| compound | case | functional | remark | result |
|---|---|---|---|---|
| a-In-Ga-O (cation ratio In:Ga = 1:2) | O atom (bonded to 1 In and 2 Ga; to 2 In and 1 Ga without the defect; 3.91 Å from the defect) at interstitial H (charge -1; as a hydroxyl; nearest metals Ga at 2.3 Å, In at 2.5 Å, In at 2.5 Å, In at 2.8 Å and Ga at 3.1 Å) | r2SCAN | such values missed their lab check; a learned potential made the glass; metals trap two of the electrons, and in HSE06 such forms are almost never as stable as charge +1; includes a lasting rearrangement of the glass | ¹⁷O NMR quadrupolar coupling parameter C_Q 3.96 MHz; EFG asymmetry parameter η 0.81 |
| amorphous In-Ga-Zn oxide (In:Ga:Zn = 3:2:1) | O atom (bonded to 1 In, 1 Ga and 1 Zn; 2.04 Å from the defect) at interstitial H (charge +1; as a hydroxyl; nearest metals Zn at 2.3 Å, Ga at 2.4 Å, In at 2.6 Å, Ga at 3.0 Å and In at 3.0 Å) | HSE06 on r²SCAN geometries | such values missed their lab check; a learned potential made the glass | ¹⁷O NMR quadrupolar coupling parameter C_Q -4.40 MHz |
| a-InGaZnO (In:Ga:Zn = 2:3:1) | O atom (bonded to 1 In and 2 Ga at 1.82 to 2.11 Å), non-defective cell, melt-quench realization 4 | LAK on r²SCAN geometries | such values missed their lab check; a learned potential made the glass | ¹⁷O NMR quadrupolar coupling parameter C_Q 4.28 MHz |
| a-Ga-Zn-O (cation ratio Ga:Zn = 1:1) | O atom (bonded to 1 Ga and 3 Zn; 2.52 Å from the defect) at an O vacancy (charge +2; the missing O was bonded to 1 Ga and 3 Zn; nearest metals Ga at 2.1 Å, Zn at 2.2 Å, Zn at 2.3 Å, Zn at 2.4 Å and Zn at 3.7 Å) | r2SCAN | such values missed their lab check; a learned potential made the glass | ¹⁷O NMR quadrupolar coupling parameter C_Q 2.23 MHz; EFG asymmetry parameter η 0.27 |
| a-InGaZnO (In:Ga:Zn = 1:4:1) | O atom (bonded to 1 In, 2 Ga and 1 Zn at 1.83 to 2.11 Å), non-defective cell, melt-quench realization 7 | LAK on r²SCAN geometries | such values missed their lab check; a learned potential made the glass | ¹⁷O NMR quadrupolar coupling parameter C_Q -2.58 MHz |
| a-InGaZnO (In:Ga:Zn = 3:1:1) | O atom (bonded to 1 In and 2 Ga at 1.96 to 2.11 Å), non-defective cell, melt-quench realization 8 | LAK on r²SCAN geometries | such values missed their lab check; a learned potential made the glass | ¹⁷O NMR quadrupolar coupling parameter C_Q 4.28 MHz |
| a-In-Ga-O (cation ratio In:Ga = 1:5) | O atom (bonded to 2 In and 2 Ga; 2.68 Å from the defect) at interstitial H (charge +1; as a hydroxyl; nearest metals Ga at 2.3 Å, In at 2.4 Å, Ga at 2.5 Å, In at 2.7 Å and Ga at 2.8 Å) | HSE06 on r²SCAN geometries | such values missed their lab check; a learned potential made the glass | ¹⁷O NMR quadrupolar coupling parameter C_Q -2.05 MHz |
| a-In-Ga-O (cation ratio In:Ga = 2:1) | O atom (bonded to 1 In and 2 Ga at 1.87 to 2.29 Å), non-defective cell, melt-quench realization 8 | r²SCAN with semicore states | such values missed their lab check; a learned potential made the glass | ¹⁷O NMR quadrupolar coupling parameter C_Q 2.39 MHz |
| a-InGaZnO4 (cooling rate 3 K/ps) | O atom (bonded to 2 Ga and 2 Zn; 3.17 Å from the defect) at an O vacancy (charge +2; the missing O was bonded to 2 In and 1 Ga; nearest metals Ga at 2.3 Å, In at 2.5 Å, Zn at 2.6 Å, In at 2.9 Å and Zn at 3.2 Å) | HSE06 on r²SCAN geometries | such values missed their lab check; a learned potential made the glass; includes a lasting rearrangement of the glass | ¹⁷O NMR quadrupolar coupling parameter C_Q 3.14 MHz |
| amorphous In-Zn oxide (In:Zn = 5:1) | O atom (bonded to 2 In and 1 Zn at 1.93 to 2.14 Å), defect-free, quenched sample 3 | LAK on r²SCAN geometries | such values missed their lab check; a learned potential made the glass | ¹⁷O NMR quadrupolar coupling parameter C_Q 4.26 MHz |
| amorphous In-Zn oxide (In:Zn = 2:1) | O atom (bonded to 3 In and 1 Zn; 2.67 Å from the defect) at an O vacancy with one H 2.5 Å away (charge -1; as H on metal; the missing O was bonded to 4 In; the metals nearest to the vacant site are In at 1.6 Å, In at 1.9 Å, In at 2.4 Å, In at 2.6 Å and Zn at 3.6 Å) | HSE06 on r²SCAN geometries | such values missed their lab check; a learned potential made the glass; it may ionize in a larger cell; metals trap two of the electrons, and in HSE06 such forms are almost never as stable as charge +1; the sign means little, as η is near 1 | ¹⁷O NMR quadrupolar coupling parameter C_Q 1.79 MHz |
| a-In-Ga-O (cation ratio In:Ga = 3:1) | O atom (bonded to 3 In and 1 Ga; 3.91 Å from the defect) at interstitial H (charge -1; as H on metal; nearest metals In at 1.9 Å, In at 1.9 Å, In at 2.4 Å, In at 3.1 Å and In at 3.2 Å) | HSE06 on r²SCAN geometries | such values missed their lab check; a learned potential made the glass; usually not the lowest form at this charge | ¹⁷O NMR quadrupolar coupling parameter C_Q 1.99 MHz |
| a-Ga-Zn-O (cation ratio Ga:Zn = 1:2) | O atom (bonded to 4 Zn; 3.94 Å from the defect) at interstitial H (charge +1; as a hydroxyl; nearest metals Ga at 2.4 Å, Zn at 2.4 Å, Zn at 2.5 Å, Zn at 2.9 Å and Zn at 3.0 Å) | LAK on r²SCAN geometries | such values missed their lab check; a learned potential made the glass; includes a lasting rearrangement of the glass | ¹⁷O NMR quadrupolar coupling parameter C_Q -1.69 MHz |
| a-In-Zn-O (cation ratio In:Zn = 1:3) | O atom (bonded to 4 Zn; 3.29 Å from the defect) at an O vacancy holding one H (charge +1; as H on metal; the missing O was bonded to 2 In and 2 Zn; nearest metals Zn at 1.9 Å, Zn at 2.2 Å, In at 2.4 Å, In at 2.4 Å and Zn at 3.1 Å) | LAK on r²SCAN geometries | such values missed their lab check; a learned potential made the glass | ¹⁷O NMR quadrupolar coupling parameter C_Q -2.48 MHz |
| amorphous In2O3 | O atom (bonded to 3 In at 2.05 to 2.08 Å), defect-free, quenched sample 5 | LAK on r²SCAN geometries | such values missed their lab check; a learned potential made the glass | ¹⁷O NMR quadrupolar coupling parameter C_Q 4.46 MHz |
| amorphous Ga-Zn oxide (Ga:Zn = 5:1) | O atom (bonded to 2 Ga and 1 Zn at 1.81 to 2.00 Å) (the lower in coupling of 2 such), defect-free, quenched sample 8 | LAK on r²SCAN geometries | such values missed their lab check; a learned potential made the glass | ¹⁷O NMR quadrupolar coupling parameter C_Q -2.69 MHz |